Calculated properties

At the r2SCAN+U level, Ba2PaPuO6 [P21/c] shows a largest spin moment within a sphere of 4.38 μB, a mean spin splitting in the top 1 eV of filled states of 0.003 eV and a mean spin splitting in the bottom 1 eV of empty states of 0.008 eV. According to r2SCAN, Yb2ZnOsO6 [C2/m] has a largest spin moment within a sphere of 1.30 μB.